Computed values

[a hydrogen-like model (on r2SCAN's band mass)] Ga2Ge2O7 [P-1], H at an interstitial site (remark: a hydrogen-like estimate): E_C − E_D = 0.02 eV, deepest defect level measured from the nearest band edge = 0.02 eV
[r2SCAN+rVV10] Al2Zn12AgCs [P-62m]: V/N = 18.2 Å3/atom
[RPBE] Ni15Fe4Ge [Cm], (0 0 1)-oriented surface (remark: on the first side of (001), C next to Ni, O to Fe and Ni): dissociative adsorption barrier of gas-phase CO2 (RPBE) = 0.69 eV
[r2SCAN meta-GGA] W8CuN12 [P312]: calculated energy band gap = 0.00 eV
[HSE06 hybrid DFT] GaZnY3CaSe8 [Pmn21]: calculated smallest direct band-gap energy E_g,dir = 2.89 eV, calculated E_g^SOC = 2.66 eV
[r2SCAN, without spin-orbit coupling, averaged at 300 K, over all directions] Sr16Ag2Zr3Ti11O48 [P1]: average hole effective mass = 0.86 m₀
[r2SCAN meta-GGA] Mg3(PO4)2 [Cmce]: modulus of elasticity in shear = 87 GPa, modulus of elasticity = 217 GPa
[r2SCAN meta-GGA] HgHf [P4/nmm]: D_calc = 14.36 g/cm3, formation energy with respect to competing phases = 44 meV atom⁻¹, cohesive energy of the solid = 3.49 eV per atom, D(E_F) = 0.62 per eV per atom
[r2SCAN meta-GGA] V2Ti4TlO4N4 [P21/m], NM calculation: D_calc = 5.88 g/cm3, cohesive energy of the solid = 6.15 eV per atom, D(E_F) = 0.445 per eV per atom
[r2SCAN meta-GGA] TcNa2N [Immm]: modulus of elasticity in shear = 30 GPa, modulus of elasticity = 72 GPa
[r2SCAN+U] CuMnO3 [P-1], (001) surface, on: cation: E_ads(H2O) on a metal or metalloid ion = -0.89 eV, E_ads(NH3) on a metal or metalloid ion = -1.20 eV, adsorption energy difference (H2O minus NH3) at a metal or metalloid cation site = 0.31 eV
[r2SCAN meta-GGA] WLi2N2 [P63/mmc]: D_calc = 8.61 g/cm3, cohesive energy of the solid = 4.94 eV per atom